First-principles data

SnGe5Si2 [P3m1] by GFN1-xTB (tight binding) -> DOS near EF (about ±0.4 eV) 0.098 states/eV per atom
Zn3Al5 [P2/m], Ga substituting for Zn (next to 8 Al and 4 Zn), 1 in 12 by r2SCAN (remark: doubtful: the k-mesh, or the interpolation on it, may be too coarse) -> DOS near EF (about ±0.4 eV) 0.306 states/eV per atom
HfZr2TiN4 [P4/mmm] by PBE -> DOS near EF (about ±0.4 eV) 0.410 states/eV per atom
MnFeNi6 [P4/mmm] by LDA (VWN) -> DOS near EF (about ±0.4 eV) 0.938 states/eV per atom, spin polarization near EF -13.17 %, maximum local spin moment 3.011 μB
Si5C [P-6m2], Ga_Si (site 3 of 5), 1 out of 30 by GFN1-xTB (tight binding) -> DOS near EF (about ±0.4 eV) 0.130 states/eV per atom
Sn2CGe [R3m] by rev-vdW-DF2 -> DOS near EF (about ±0.4 eV) 0.205 states/eV per atom
Nb2VN3 [P-6m2], Ta substituting for Nb (site 1 of 2), 25% Ta by TPSS -> DOS near EF (about ±0.4 eV) 0.179 states/eV per atom
Ba3Al2Si2 [Immm] by PBEsol -> DOS near EF (about ±0.4 eV) 0.532 states/eV per atom